Formula & Space group & Theory & Formation energy [eV per atom] \\
\hline
cubic KNaRbIrH₆ & F-43m & hybrid DFT (HSE06) & -0.37 \\